Calculated properties

At the BLYP level, a neutral Zr vacancy in SnZr2MoS8 (C2/m) (24-atom cell, from the pure elements) shows a defect formation energy of 6.98 eV.

At the HSE06 level, MgGeSbAs (No. 24) shows a calculated energy band gap of 0.98 eV.